DFT results

We ran HSE12s on the (110) facet of FeRh2In [#225] (thickness t = 6.5 Å) and found that its net magnetization is 1.2 μB per atom.